First-principles data

[rev-vdW-DF2] solid Al2Co(acac)4(OiPr)4, molecular crystal, space group C2/c, 2 formula units per primitive cell: Al-O bond length (avg.) = 1.899 Å, Co-O bond length (avg.) = 1.952 Å, shortest nonbonded H...H distance between molecules = 2.12 Å, shortest nonbonded C...C distance between molecules = 3.36 Å, closest intermolecular C···H contact = 2.80 Å
[r2SCAN+rVV10 on rescaled r2SCAN geometries] Nb4N3 [I4/mmm], H trapped at a vacancy of N, the lowest of the inequivalent N sites, H next to 6 Nb (remark: not checked against measurements; a site further from the vacancy may bind it more): vacancy trapping energy of interstitial hydrogen neglecting zero-point energy (positive when trapping is favorable) = 0.03 eV, energy released when the vacancy captures an interstitial H atom (positive if exothermic, with r²SCAN zero-point correction) = 0.01 eV
[HSE06 on r2SCAN geometries] amorphous gallium zinc oxide with an atomic Ga:Zn ratio of 1:5, O atom (bonded to 2 Ga and 1 Zn; 3.05 Å from the defect) at an O vacancy holding one H (charge +1; as H on metal; the missing O was bonded to 1 Ga and 3 Zn; nearest metals Ga at 1.8 Å, Zn at 2.0 Å, Zn at 2.5 Å, Zn at 2.7 Å and Ga at 3.2 Å) (remark: such values missed their lab check; a learned potential made the glass): oxygen-17 quadrupolar coupling C_Q = 4.85 MHz
[HSE06 on r2SCAN geometries] non-crystalline Ga₂O₃, Ga atom (with a share of the trapped electrons; neighbours O at 1.81, 1.85, 1.87 and 1.94 Å; nearest metal Ga at 2.77 Å; 3.61 Å from the defect) at an O vacancy (charge 0; the missing O was bonded to 3 Ga; nearest metals Ga at 2.1 Å, Ga at 2.1 Å, Ga at 2.3 Å, Ga at 3.0 Å and Ga at 3.2 Å) (remark: such values missed their lab check; a learned potential made the glass): C_Q(⁷¹Ga) = 22.2 MHz, EFG tensor asymmetry = 0.48
[B3LYP-D4/C-PCM] the third transition state in the aqueous oxidation of the In-Sb bond of In(OH)2(H2O)-SbH2 (a cluster model of InSb) by Br2, 3 further explicit waters, etchant at 1 mol/L, multistep oxidation; at this point: In-Sb breaks: In–Sb(leaving group) distance = 3.666 Å, modulus of the imaginary frequency ωi = 51 cm⁻¹
[hybrid DFT (HSE06)] monoclinic ZrO2 [P21/c], Mg on Zr's site, net spin 0 μB at charge 0 and 1 μB at charge -1 (remark: one charge is never the lowest (negative U)): (0/-1) acceptor level above the valence band = 1.74 eV, (0/-1) acceptor level below the conduction band = 3.55 eV
[HSE06 on r2SCAN geometries] amorphous indium gallium oxide with an atomic In:Ga ratio of 2:1, O atom (bonded to 2 In and 1 Ga; 3.37 Å from the defect) at an O vacancy holding two H (charge 0; as two H on metals; the missing O was bonded to 2 In and 2 Ga; nearest metals Ga at 2.0 Å, Ga at 2.0 Å, In at 2.6 Å, In at 2.6 Å and Ga at 3.5 Å) (remark: such values missed their lab check; a learned potential made the glass): oxygen-17 quadrupolar coupling C_Q = 5.28 MHz
[RPBE on rescaled r2SCAN geometries] Ti5Si3 [P63/mcm], C trapped at a vacancy of Ti, the lowest of the inequivalent Ti sites, C next to 5 Ti (remark: not checked against measurements; includes the vacancy's move to another kind of site; a site further from the vacancy may bind it more): vacancy trapping energy of interstitial carbon neglecting zero-point energy (positive when trapping is favorable) = -1.39 eV, energy released when the vacancy captures an interstitial C atom (positive if exothermic, with r²SCAN zero-point correction) = -1.38 eV
[hybrid DFT (HSE06)] diamond-cubic germanium, complex of a substitutional In atom and a substitutional In atom (In_Ge–In_Ge), net spin 1 μB at charge -1 and 0 μB at charge -2 (remark: the pair isn't bound at some charges; such barriers missed their lab check, and real ones can be far lower): classical barrier for electron capture at charge state -1 (configuration-coordinate diagram) = 0.00 eV, Marcus barrier for electron capture in charge state -1 = 0.00 eV, Marcus barrier for hole capture in charge state -2 = 0.33 eV
[r2SCAN+rVV10] amorphous InGaZnO₄ slab bearing 6.9 OH per square nanometer of surface, loss peak (mostly the umbrella of CH3 bonded to C) in the infrared difference spectrum (after less before, reacting groups only, field normal to the surface, 20 cm-1 line width) of the step O-SiH2(NHtBu)* + H2O → O-SiH2(OH)* + tBuNH2 (earlier: SiH2(NHtBu)2 binds at O-H and loses NHtBu as tBuNH2), 1.2 nm² cell (remark: not checked against measurements; one small patch, and a learned potential made the glass; the product may have lower forms): IR band strength lost per cell, taken as that of one line with the same peak amplitude = 10 km/mol
[r2SCAN+rVV10] ferroelectric orthorhombic (Pca2_1) HfO₂(001) sandwiched between short-circuited Si-terminated MoSi₂(001) electrodes, 8 cation planes thick, tetragonal MoSi2 strained to fit the film, abrupt single-domain model, polarization counted from cubic fluorite, polarized from bottom to top, with one O moved from the film's outermost layer into the electrode at the bottom interface, one per 52 Å², neutral cell, planes counted from the interface that the polarization points away from (remark: not checked against measurements): polar cation–anion off-centring along the film normal in cation layer 2 = 0.33 Å, polar cation–anion off-centring along the film normal in cation layer 3 = 0.34 Å, polar cation–anion off-centring along the film normal in cation layer 4 = 0.34 Å, polar cation–anion off-centring along the film normal in cation layer 5 = 0.34 Å, polar cation–anion off-centring along the film normal in cation layer 6 = 0.35 Å, polar cation–anion off-centring along the film normal in cation layer 7 = 0.36 Å
[LC-ωPBE-D3(BJ)/SMD//B3LYP-D4] the aqueous cleavage of the Si-N bond of SiCl(OH)2-NHSiH3 (a cluster model of nitride with leftover Cl) by F⁻, 3 further explicit waters, etchant at 1 mol/L, associative path (remark: this method missed its lab check): ΔG of the first intermediate (adduct) vs. separated reactants at 25 °C = -2.1 kJ mol⁻¹, G(TS2) − G(separated reactants) for H transfer at 25 °C = 64.4 kJ mol⁻¹, ΔG(IM2) relative to isolated reactants (adduct, T = 25 °C) = 60.5 kJ mol⁻¹, free energy at 25 °C of the third activated complex (cleavage of the Si-N bond) with the separated reactants taken as zero = 72.8 kJ mol⁻¹